Simulation summary

crystal; system; method; remark; O–H bond length [Å]; O–Si bond length [Å]; O(surface)-Mg(adsorbate) bond distance [Å]
α-cristobalite SiO2(101) surface with 4.9 single silanol groups per nm²; "surface O atom (bonded to H and Si, and to Mg of the adsorbate; level with the adsorbate-free surface's top heavy atom) beside the adsorbed product of the step O-Mg(C5H5)* + NH3 → O-Mg(NH2)* + CpH (earlier: MgCp2 binds at O-H and loses Cp as CpH), coverage = 0.61/nm2"; r²SCAN+rVV10; the product may have lower forms; 0.96; 1.66; 2.06